- K4BePAs [R3m], under +1.12% shear between [1-100] and [0001]: DFT-PBE (remark: doubtful) hole mass (harmonic mean over directions) 2.653 m_e